Computed values

Ga1 La4 Sn3 (space group Pmm2, no. 25) was studied in DFT-r2SCAN, where its C11 equals 98.9 GPa, its C12 equals 47.5 GPa, its C13 equals 25.3 GPa, its C22 equals 88.7 GPa, its C23 equals 36.6 GPa and its C33 equals 116 GPa.
Within DFT-r2SCAN, B4 Ir5 Rh1 (space group C2/m, no. 12) is found to have a C11 of 470 GPa, a C12 of 214 GPa, a C13 of 246 GPa, a C22 of 484 GPa, a C23 of 197 GPa and a C33 of 470 GPa.
CoO2H (space group R-3m) was studied in r2SCAN+U, where its C11 equals 395 GPa, its C12 equals 118 GPa, its C13 equals 136 GPa, its C33 equals 579 GPa, its C44 equals 28.5 GPa and its C14 equals 0.3 GPa.
Within DFT-r2SCAN, Ag1 In5 (space group Cmmm, no. 65) (remark: elastically unstable) is found to have a C44 of -1.4 GPa, a C55 of 4.2 GPa and a C66 of -2.1 GPa.
Within r2SCAN+U, Ba1 Co4 Lu1 O7 (space group Pna21, no. 33) is found to have a C11 of 195 GPa, a C12 of 107 GPa, a C13 of 92.0 GPa, a C22 of 178 GPa, a C23 of 95.1 GPa and a C33 of 188 GPa.
Fe3 Pd4 (space group C2/m, no. 12) was studied in DFT-r2SCAN, where its C46 equals -7.7 GPa.
Within r2SCAN+U, NiP2O7 (space group P21) is found to have a C11 of 196 GPa, a C12 of 55.0 GPa, a C13 of 58.0 GPa, a C22 of 135 GPa, a C23 of 72.0 GPa and a C33 of 139 GPa.
Ge4 La1 Mn4 Y1 (space group P4/mmm, no. 123) was studied in DFT-r2SCAN, where its C11 equals 161 GPa, its C12 equals 37.2 GPa, its C13 equals 49.4 GPa, its C33 equals 140 GPa, its C44 equals 56.4 GPa and its C66 equals 51.1 GPa.
Within r2SCAN+U, SrZnNi(PO4)2 (space group P-1) is found to have a C11 of 200 GPa, a C12 of 67.6 GPa, a C13 of 67.4 GPa, a C22 of 114 GPa, a C23 of 62.6 GPa and a C33 of 152 GPa.
Ag6 Al1 Sr12 (space group Im-3, no. 204) was studied in DFT-r2SCAN, where its C11 equals 34.1 GPa, its C12 equals 13.5 GPa and its C44 equals 9.0 GPa.
Within r2SCAN+rVV10, C40H24S2 (space group P-1) is found to have a C44 of 3.0 GPa, a C55 of 5.9 GPa, a C66 of 5.8 GPa, a C14 of -0.6 GPa, a C15 of 2.2 GPa and a C16 of 1.5 GPa.
Within DFT-r2SCAN, PtGeSi (space group P21/c) is found to have a C11 of 177 GPa, a C12 of 129 GPa, a C13 of 84.2 GPa, a C22 of 206 GPa, a C23 of 114 GPa and a C33 of 184 GPa.
C26H32N4O8Zn (space group P-1) was studied in r2SCAN+rVV10, where its C44 equals 6.6 GPa, its C55 equals 14.1 GPa, its C66 equals 13.8 GPa, its C14 equals -1.3 GPa, its C15 equals 12.2 GPa and its C16 equals -3.9 GPa.
In1 Y5 (space group Cmmm, no. 65) was studied in DFT-r2SCAN, where its C44 equals 35.2 GPa, its C55 equals 33.4 GPa and its C66 equals 33.5 GPa.
Within DFT-r2SCAN, TiCoZn2 (space group Pmmn) is found to have a C44 of 27.6 GPa, a C55 of 59.6 GPa and a C66 of 65.6 GPa.
Within r2SCAN+rVV10, As2 S5 (space group C2/c, no. 15) is found to have a C44 of 2.6 GPa, a C55 of 13.6 GPa, a C66 of 4.3 GPa, a C15 of -5.9 GPa, a C25 of -1.2 GPa and a C35 of -13.6 GPa.